First-principles data

DFT-PBE run on ordered Sc0.5In0.125Al0.25Ga0.125N (No. 10) (remark: doubtful: it includes the strain energy of another functional's geometry) finished: formation energy = -1.30 eV per atom
PBE+D3(BJ) run on BiSbTe3 (No. 160), 2D form, 1 ML finished: cleavage energy = 0.47 J/m²
DFT-PBE run on TaNbN2 (Cm), Hf substituting for Nb (site 1 of 2), 1 in 6 finished: lattice constant a = 7.734 Å, lattice constant b = 2.966 Å, lattice constant c = 7.738 Å, mean distance from the doped site to its 6 nearest neighbours = 2.264 Å, change in volume per atom = 0.709 %
DFT-r2SCAN run on Zn2SnSiO6 (R3) finished: lattice constant a = 5.061 Å, lattice constant c = 13.70 Å
DFT-PBE run on cubic SrHfO3 (No. 221) finished: volume = 14.4 Å³ per atom
MACE-MPA-0 (machine-learned potential) run on ordered In0.5Ga0.5Sb (No. 156), neutral indium-on-gallium antisite (site 3 of 3), 36 atoms per supercell, pure elements as reference finished: formation energy = 0.02 eV
RPBE run on Sc3InGa2N6 (No. 8), neutral vacancy on the scandium sublattice (site 2 of 3), 24 atoms per supercell, pure elements as reference (remark: doubtful: it includes the strain energy of another functional's geometry) finished: formation energy = 8.20 eV
DFT-r2SCAN run on TiMoN (No. 156), (11-20)-oriented surface, d_slab = 7.5 Å finished: density of states within about 0.2 eV of the Fermi level = 0.577 states/eV per atom
DFT-PBEsol run on ZnSiO3 (R32), Ga substituting for Si, 1 in 8 finished: lattice constant a = 4.928 Å, lattice constant c = 12.86 Å, mean distance from the doped site to its 6 nearest neighbours = 1.989 Å, change in volume per atom = 1.564 %
SevenNet-0 (machine-learned potential) run on GaAlNAs (No. 160), tellurium atom occupying an arsenic lattice site, 1 of 7 replaced finished: substitution energy = 0.33 eV
DFT-PBEsol run on Hf4AgZnAl6 (No. 12) finished: volume = 16.9 Å³ per atom
DFT-r2SCAN run on ZrS2 (Pca21), (100) surface, 9.6 Å film finished: surface energy = 1.03 J/m²
vdW-DF-cx run on 1T-SnSe2, 2D form, number of layers: 2 finished: ionization energy = 6.01 eV
DFT-PBE run on TiSiC2 (No. 156), neutral vacancy on the titanium sublattice (site 1 of 3), simulation box of 36 atoms (remark: doubtful: the moment doesn't fit the electron count, so bands are partly filled on this k-mesh) finished: calculated widest gap near the Fermi level = 0.412 eV, calculated gap between filled and empty levels = 0.000 eV
DFT-r2SCAN run on AlGa2As3 (No. 36), (010)-oriented surface, d_slab = 6.9 Å finished: electron affinity = 3.70 eV
DFT-PBE run on YScSi2O7 (No. 5), nitrogen atom occupying an oxygen lattice site (site 4 of 4), x_N = 14.3% finished: net spin moment of the cell = 1 μB, largest spin moment on one atom = 0.898 μB